Calculated properties

Compound  Case  Functional  Remark  Result
Cl-terminated Ge(100)-(2×1) (one Cl per dimer atom)  etch step (*Ge)2GeCl2 + H2O(g) → (*Ge)GeCl2(OH) + *GeH (H2O breaking the Ge-Ge back bond; once the site has reacted with 1 Cl2), 1.28 nm² cell  HSE06-D3(BJ)//r2SCAN+rVV10 with a ωB97M-V cluster correction  r2SCAN+rVV10 missed its lab check on barriers; a higher saddle may lie on the way; includes the strain of a crowded layer; the saddle covers only a later part of the step  energy barrier from the adsorbed reactants to the transition state 0.71 eV; TS energy relative to isolated reactants 0.32 eV; overall barrier height (largest energy of any state relative to any preceding state) 0.71 eV
TiN(111) where the next N layer is entirely NH  reaction N-H* + Si2Cl6 → N-Si(SiCl3)Cl2* + HCl (first ligand exchange; SiCl3 = trichlorosilyl), 0.93 nm² cell  RPBE//r2SCAN+rVV10  r2SCAN+rVV10 missed its lab check on barriers; a lower path may exist  activation barrier from the adsorbed state 1.93 eV; ETS relative to separated reactants 2.35 eV; reverse activation energy, taken as the largest rise from a minimum to a saddle point 0.47 eV; energetic span δE, max(Ej − Ei) with state j after state i, desorption included 2.35 eV
clean GaAs(110)  reaction GaCl3(g) → GaCl2* + Cl* (dissociative adsorption; GaCl2 goes to the As atom and Cl to the Ga atom) at two bonded surface atoms (bare Ga and bare As), 1.35 nm² cell  rev-vdW-DF2//r2SCAN+rVV10  r2SCAN+rVV10 missed its lab check on barriers  activation barrier from the adsorbed state 0.73 eV; ETS relative to separated reactants -1.27 eV; reverse activation energy 0.29 eV
Si(111):Cl with one Cl per top Si  etch step F2(g) → F (on its neighbour Si) + F (on the site's own Si), with the surface's Si-Si and Si-Si (the named bond) parted, and Si-Cl formed (the first reaction of F2 near the Si-Si back bond of (*Si)2SiCl2; once the site has reacted with 1 Cl2), 1.15 nm² cell  r2SCAN+rVV10  this method missed its lab check on barriers; a structure isn't fully relaxed; an adsorbed atom starts beneath the surface; another bond may react more easily; includes the strain of a crowded layer  intrinsic activation energy (relative to the adsorbed reactant) 0.49 eV; transition state energy with respect to the separated reactants 0.36 eV; reverse activation energy 8.04 eV; highest overall barrier between any state and a later state on the energy profile 0.49 eV
hydroxylated α-Al2O3(0001), with 15.3 bridging OH per nm²  reaction O-H* + (O)2BCl* → (O)3B* + HCl (later ligand exchange; following O-H* + BCl3 → O-BCl2* + HCl and then O-H* + O-BCl2* → (O)2BCl* + HCl; the grafted B is bonded to two O and one OH of the surface), 1.37 nm² cell  ωB97M-V//r2SCAN+rVV10  r2SCAN+rVV10 missed its lab check on barriers  ΔE‡ 0.25 eV; reverse reaction barrier relative to the adsorbed product state 0.36 eV; energetic span δE, max(Ej − Ei) with state j after state i, desorption included 0.44 eV
(10-10) surface of AlN with one NH2 group on each outermost aluminum atom and one hydrogen atom on each outermost nitrogen atom  reaction N-AlMeCl* + NH2 → N-AlMe(NH2)* + Cl (ligand's substitution by a radical; following N-H* + AlMe2Cl → N-AlMeCl* + CH4; the grafted Al is bonded to one N and one NH2 of the surface), 0.93 nm² cell  r2SCAN+rVV10  not checked against measurements  Ea (from the adsorbed state) 0.62 eV; TS energy relative to isolated reactants 0.41 eV; reverse barrier height measured from the adsorbed product state 1.03 eV; overall barrier height including desorption, max(Ej − Ei) over all states i and later states j 1.46 eV
a-SiO2 with 4.1 F atoms/nm²  etch step (*O)3SiF + FNO(g) → (*O)2SiF2 + *ONO (FNO breaking the Si-O back bond), at the Si that starts bonded to F at 1.56, O at 1.61, O at 1.62 and O at 1.64 Å, whose 1.64 Å bond breaks, 1.45 nm² cell  r2SCAN+rVV10  this method missed its lab check on barriers; a lower path may exist; one patch of a glass that a learned potential made; one site of one small amorphous model; the surface is metastable, as it has a lower form  energy barrier from the adsorbed reactants to the transition state 0.74 eV; TS energy relative to isolated reactants 0.29 eV; reverse activation energy 1.58 eV; overall barrier height (largest energy of any state relative to any preceding state) 0.74 eV
otherwise clean InAs(001)-β2(2×4)  reaction PH3(g) + Cl* → PH2* + HCl(g) (exchange with a surface group; the molecule's H atom bonds to the surface group's Cl atom, and the rest of the molecule stays on the surface) at a surface In atom at the trench's edge, a neighbouring As bears H, 2.96 nm² cell  RPBE//r2SCAN+rVV10  not checked against measurements; the saddle may be that of another motion  activation barrier from the adsorbed state 1.25 eV; ETS relative to separated reactants 1.07 eV; reverse reaction barrier relative to the adsorbed product state 0.01 eV; energetic span δE, max(Ej − Ei) with state j after state i, desorption included 1.31 eV
β-phase Ga2O3(010) surface after hydroxylation, with areal densities of 5.8 nm⁻² for terminal OH and 5.8 nm⁻² for bridging OH  reaction O-H* + GaI3 → O-GaI2* + HI (first ligand exchange), 1.37 nm² cell  rev-vdW-DF2//r2SCAN+rVV10  r2SCAN+rVV10 missed its lab check on barriers; a lower path may exist  activation barrier from the adsorbed state 1.51 eV; ETS relative to separated reactants 0.17 eV; reverse reaction barrier relative to the adsorbed product state 0.87 eV; energetic span δE, max(Ej − Ei) with state j after state i, desorption included 1.51 eV
a-Si3N4 surface at coverages of 4.3 nm⁻² for NH2 and 4.3 nm⁻² for NH  etch step (*N)2(*NH)SiF + HCl(g) → (*N)2SiClF···*NH2 (HCl adding across the Si-N back bond (to *NH)), at the Si that starts bonded to F at 1.61, N at 1.70, N at 1.78 and N at 1.82 Å, 1.16 nm² cell  RPBE//r2SCAN+rVV10  r2SCAN+rVV10 missed its lab check on barriers; a barrierless path may exist; a higher saddle may lie on the way; a proton is already shared or passed in the adsorbed state; its edge-sharing tetrahedra may be unusually reactive; one patch of a glass that a learned potential made; one site of one small amorphous model; other bonds change too; the surface is metastable, as it has a lower form  energy barrier from the adsorbed reactants to the transition state 1.32 eV
vitreous Y2Si2O7  reaction Si-O + NH3 → Si-NH2 + H-O of one molecule with one Si-O bond, at one 1.65 Å bond picked for a low product, with the attacked Si bonded to 4 O, and the leaving O to 1 Si and 2 Y at angles of 92° and 122° to the bond  r2SCAN on r2SCAN+rVV10 geometries  barely checked against measurements; a learned potential made the glass; other bonds change too; probably about 0.2 eV too low, to judge by coupled cluster on molecules; the search is unsure in glasses with a metal; includes the molecule's move from another atom, where it may react more easily  activation energy Ea from the lowest-energy pre-reaction state at the bond 0.87 eV
otherwise bare InN(10-10)  reaction AlCl3(g) + NH2* → NH(AlCl2)* + HCl(g) (exchange with a surface group; the two bonds swap partners) at a surface In atom, a neighbouring N bears H, 1.61 nm² cell  RPBE//r2SCAN+rVV10  not checked against measurements; a higher saddle may lie on the way; other bonds change too; the surface rearranged as it relaxed  energy barrier measured from an intermediate 2.00 eV; ETS relative to separated reactants -0.82 eV; reverse activation energy, taken as the largest rise from a minimum to a saddle point 1.57 eV; energetic span δE, max(Ej − Ei) with state j after state i, desorption included 2.17 eV